Task: estimate the PBEsol result for tetragonal CuIr (space group P4/mmm, no. 123).
Answer: mean density of states in a window of roughly ±0.2 eV centred on E_F 1.507 states/eV per atom, mean Fermi speed 3.444 10⁵ m/s, arithmetic mean of the Voigt and Reuss shear moduli 81.90 GPa, Hill Young's modulus E_H 222.3 GPa, second-order elastic constant C11 406.3 GPa and second-order elastic constant C12 208.8 GPa

Task: estimate the LDA result for cubic trinickel silicide (space group Pm-3m, no. 221) (remark: doubtful).
Answer: mean density of states in a window of roughly ±0.2 eV centred on E_F 0.439 states/eV per atom